crystal  space group  system  functional  work function [eV]
CaRh2Si2  I4/mmm  (001) surface, ending in Ca over Si  DFT (r2SCAN)  2.64
CoMg4La (001)  Pmma  Mg-terminated, with 2 Mg beneath  DFT (r2SCAN)  3.66
Fe2Si (0001)  P-3m1  terminated by a half-occupied layer of Fe, with Si beneath  DFT (r2SCAN)  4.11
mu-Ni6Nb7 (10-11)  -  Nb-terminated, with 2 Ni beneath  DFT (r2SCAN)  4.00
SrRu2Ge2  I4/mmm  (103) surface, ending in Ru over Ge  DFT (r2SCAN)  4.03
In8CoHo2 (101)  P4/mmm  In-terminated, with In and Ho beneath  DFT (r2SCAN)  4.08
CuNiLaSi2 (001)  P4/nmm  terminated by a half-occupied layer of La, with Si beneath  DFT (r2SCAN)  2.04
Al5Co6Mn (010)  Cmmm  Co2Al2-terminated, with MnCo2Al beneath  DFT (r2SCAN)  4.88
Ga3PtY4 (001)  Imm2  Y-terminated, with Ga beneath  DFT (r2SCAN)  2.83
Cu2MgLa2 (100)  P4/mbm  Cu-terminated, with La beneath  DFT (r2SCAN)  3.27
ZnPtSr (001)  Pnma  Sr-terminated, with Pt beneath  DFT (r2SCAN)  2.35
Heusler GaHfCo2 (111)  -  Hf-terminated, with Co beneath  DFT (r2SCAN)  2.98